First-principles data

Al1 H6 La1 (space group R-3m), temperature: 300, doping: 19 | scattering in proportion to the density of states in r2SCAN with spin-orbit coupling | S (ne = 10¹⁹ cm⁻³, T = 300 K, τ⁻¹ ∝ DOS): -182 uV/K | Seebeck coefficient α at nh = 10¹⁹ cm⁻³ and T = 300 K with relaxation time τ ∝ 1/DOS: 363 uV/K